Substitutional Rh on the Al site at the 1/2⟨110⟩ edge dislocation in Al in Fm-3m (slip vector 1/2⟨110⟩ on (111), line sense along ⟨112⟩, one defect per 9.8 Å of dislocation length) was studied in RPBE on PBEsol geometries (remark: the same calculation in r2SCAN missed its lab check), where its defect–dislocation binding energy, positive for attraction equals 0.23 eV. the gas-phase protolysis MoOCl4 + HCOOH → MoO(HCOO)Cl3 + HCl was studied in PBE0-D3(BJ)//ωB97X-D3(BJ) (remark: the same calculation in ωB97M-V missed its lab check on transition metals' reaction enthalpies), where its heat of reaction ΔH at 298 K equals 10.1 kJ mol⁻¹.